{"formula": "Si", "sg": "Fd-3m", "case": "Si vacancy at the 30° Shockley partial, Burgers vector 1/6⟨112⟩, line along ⟨110⟩, glide plane (111), core structure: glide set, with its core atoms paired along the line, one defect per 15.4 Å of line", "xc": "r2SCAN", "V_rel in bulk (charge state 0) [Å^3]": -21.2}
{"formula": "gaseous Mo(NtBu)F⁺", "case": "triplet, cation of: (tert-butylimido)fluoromolybdenum", "xc": "B2GP-PLYP-D3(BJ)//ωB97X-D3(BJ)", "remark": "the singlet is spin-contaminated, so the true gap is probably about twice this; spin-contaminated", "singlet–triplet splitting ΔE_ST (singlet minus triplet, no ZPE) [eV]": 0.08}